DFT results

According to r²SCAN+rVV10, acetylacetone (enol) adsorbed on fluorinated monoclinic HfO2(-111), with 18.3 F per nm² (undissociated, 0.76 molecules/nm²) (remark: the surface is metastable, as it has a lower form; a bond of the surface opens) has a shortest O_ads–Hf_surf bond distance of 1.98 angstrom, a shortest hydrogen bond donated by the adsorbate's O-H group, H···F distance of 1.75 angstrom, a largest change in d(O–H) from the free to the adsorbed molecule of -0.046 angstrom, a largest change in d(C–O) from the free to the adsorbed molecule of 0.041 angstrom and a largest Δr(C–C) upon adsorption of -0.034 angstrom.